First-principles data

one-shot HSE06 on r2SCAN+rVV10 orbitals and geometries predicts that a Pca2_1 Hf$_{0.5}$Zr$_{0.5}$O$_2$ (001) slab in vacuum (3 cation layers) (polarization along c, alternating Hf and Zr planes, 1×2 supercell, 1 O²⁻ moved from the negative to the positive surface per 53 Å² cell) (remark: not checked against measurements) has an energy of the parent bulk crystal relative to the bulk monoclinic (P21/c) phase of 66.7 meV per cation.

r2SCAN+rVV10 gives a free-standing (011) film of 5 cation layers cut from polar orthorhombic (Pmn21) HfO2 (indexed on a 3.4 × 5.1 × 3.8 Å cell, with 2 × (O replaced by NH) on each face per 43 Å² cell) (remark: not checked against measurements) an energy of the parent bulk crystal relative to the bulk monoclinic (P21/c) phase of 109.9 meV per cation.